DFT results

Within DFT (PBEsol), the copper gold iodide Cu₃AuI₄ (P4̄3m) is found to have a longitudinal sound speed in the polycrystalline material of 3.113 km s⁻¹, a polycrystalline transverse sound velocity of 1.380 km s⁻¹ and a ΘD (elastic) of 153.2 K.
Within MACE-MPA-0 (machine-learned potential), TaNiCuAl (F-43m) is found to have a longitudinal sound speed in the polycrystalline material of 5.305 km s⁻¹, a polycrystalline transverse sound velocity of 2.515 km s⁻¹ and a ΘD (elastic) of 353.2 K.
Within DFT (PBEsol), Lu₃K₃Se₄S₂ (C2/m) is found to have a longitudinal sound speed in the polycrystalline material of 3.762 km s⁻¹, a polycrystalline transverse sound velocity of 2.179 km s⁻¹ and a ΘD (elastic) of 242.0 K.
ordered MgLaAgSi₀.₅Ge₁.₅ (C2) was studied in DFT (PBEsol), where its longitudinal sound speed in the polycrystalline material equals 4.445 km s⁻¹, its polycrystalline transverse sound velocity equals 2.373 km s⁻¹ and its ΘD (elastic) equals 287.9 K.